Calculations on the reaction Ge-Ge + HCl → Ge-Cl + H-Ge of one molecule with one Ge-Ge bond in amorphous-phase GeSe (at one 2.52 Å bond picked as typical, with the attacked Ge bonded to 4 Ge, and the leaving Ge to 2 Se and 2 Ge at angles of 85°, 114° and 120° to the bond) with transition-state theory on r2SCAN+rVV10 (remark: not checked against measurements; a learned potential made the glass; other bonds change too; no tunnelling or back reaction) yield a decadic logarithm of the kinetic prefactor in s⁻¹ with the zero-point vibrational term at 25 °C of 14.4, a log₁₀ of the elementary-step rate constant in s⁻¹ once the molecule has reached the bond, at 400 °C of 3.7, a lg r at 400 °C (reaction frequency r per bond in s⁻¹, gas uptake equilibrated at 1 bar) of -8.2, a decadic logarithm of the kinetic prefactor in s⁻¹ with the zero-point vibrational term at 400 °C of 13.7, a log₁₀ of the elementary-step rate constant in s⁻¹ once the molecule has reached the bond, at 900 °C of 7.8 and a lg r at 900 °C (reaction frequency r per bond in s⁻¹, gas uptake equilibrated at 1 bar) of -2.1.
With transition-state theory on r2SCAN+rVV10, we obtain for the reaction B-O + CH3OH → B-OCH3 + H-O of one molecule with one B-O bond in borophosphosilicate glass with a 3:2:14 molar ratio of boron to phosphorus to silicon (model composition Si$_{28}$B$_6$P$_4$O$_{75}$) (single representative site, bond length 1.36 Å, bond angle 139° at the leaving O, nearest neighbors 3 O for the attacked B and 1 B and 1 Si for the leaving O) (remark: not checked against measurements; the glass is a bond-switching model; other bonds change too; includes the molecule's move from another atom, where it may react more easily; no tunnelling or back reaction) a decadic logarithm of the kinetic prefactor in s⁻¹ with the zero-point vibrational term at 25 °C of 14.9, a log₁₀ of the elementary-step rate constant in s⁻¹ once the molecule has reached the bond, at 400 °C of 0.9, a decadic logarithm of the kinetic prefactor in s⁻¹ with the zero-point vibrational term at 400 °C of 13.6, a log₁₀ of the elementary-step rate constant in s⁻¹ once the molecule has reached the bond, at 900 °C of 5.9 and a decadic logarithm of the kinetic prefactor in s⁻¹ with the zero-point vibrational term at 900 °C of 13.3.